DFT results

Q: What does r2SCAN ΔSCF on r2SCAN+rVV10 geometries give for a surface Ge atom (bonded to 3 Ge, and to Al of the adsorbate; 0.1 Å above the adsorbate-free surface's top heavy atom) beside the adsorbed product of the step Ge-H* + AlMe3 → Ge-AlMe2* + CH4 on Ge(100)-(2×1), with one H on each dimer atom (coverage 0.78 per nm²) (remark: its lab check passed, but had no case like this; a 3p hole stands in for the 3d one; the product may have lower forms)?
A: The Ge 3d5/2 core-level binding energy (CLBE, from the surface's pre-adsorption vacuum level, aligned to one measured peak) is 33.40 eV, the ΔEB(Ge 3d5/2) relative to the substrate line is -0.25 eV, the initial-state term of ΔEB(Ge 3d5/2) relative to the substrate line is -0.32 eV and the Ge 3d5/2 XPS shift due to final-state effects, measured from the substrate's own peak is 0.07 eV.